First-principles data

## a-SiO2 with 4.1 surface OH sites per nm², band of the Hf-Cl stretch of Cl bonded to Hf (mixed with the torsion of OH bonded to Si; 2 modes per cell) at the reacting site after the step O-H* + HfCl4 → O-HfCl3* + HCl, in-plane cell area of 1.5 nm²
r2SCAN+rVV10 results
remark: one small patch, and a learned potential made the glass; the product may have lower forms
mean length of the stretching bonds: 2.307 Å
Cartesian force constant between the bond's two atoms (along the bond): 15.9 eV/Å²